Simulation summary

| Compound | Space group | Theory | Computed Eg [eV] | observed |
|---|---|---|---|---|
| Cu3ScAl2O6 | C2/m | HSE06 | 3.56 | - |
| SbSeI | P3m1 | r2SCAN+D3(BJ) | 1.37 | SbSeI (SbSI type, Pnma): band gap 1.61 eV |